Simulation summary

compound, symmetry, system, method, remark, result
Ag3Zn, "I4/mmm, tetragonal", -, vdW-DF3-opt2, -, volume 16.5 Å³/atom
RhBiSe, "P213, cubic", -, HSE06 hybrid DFT, -, calculated band gap 0.71 eV
AlB2-type ScZn2, -, (0001)-plane biaxial strain: -3%, DFT-LDA, -, "density of states within about 0.2 eV of the Fermi level 0.663 states/eV per atom; mean Fermi velocity 4.636 10⁵ m/s; energy relative to the unstrained cell 21.77 meV/atom; mean in-plane stress, positive in tension -7.519 GPa"
YTaGe, P4/nmm, on the lattice of YZrGe, HSE06 hybrid DFT, -, density of states within about 0.2 eV of the Fermi level 0.814 states/eV per atom
NbAuAl2, "P4/mmm, tetragonal", same cell size and shape as NbRhAl2, WC, -, density of states within about 0.2 eV of the Fermi level 0.367 states/eV per atom; mean Fermi velocity 5.622 10⁵ m/s
CoCu2, C2/m, on the lattice of IrCu2, r2SCAN meta-GGA, -, density of states within about 0.2 eV of the Fermi level 0.625 states/eV per atom; spin polarisation near the Fermi level -53.09 %; largest spin moment on one atom 2.000 μB
AuInS2, "P42/m, tetragonal", -, r2SCAN meta-GGA, doubtful, hole mass (harmonic mean over directions) 1.153 m_e
δ-AuSn, P63/mmc, +1% uniaxial strain along [11-20], r2SCAN meta-GGA, "doubtful: the k-mesh, or the interpolation on it, may be too coarse; without LO-TO splitting", top optical phonon 155 cm-1
NaRhTe2, "R3m, rhombohedral", -, revTPSS, -, energy of formation -0.56 eV/atom
ScVB4, Immm, -, SevenNet-l3i5 (machine-learned potential), -, lowest optical phonon at the zone centre (negative if imaginary) 221.9 cm⁻¹
CaPt2Zn3, P6/mmm, -, HSE06 hybrid DFT, without LO-TO splitting, top optical phonon 244 cm-1
TiAg2, "P6/mmm, hexagonal", -, EAM (force field), -, lowest optical phonon at the zone centre (negative if imaginary) -31.31 cm⁻¹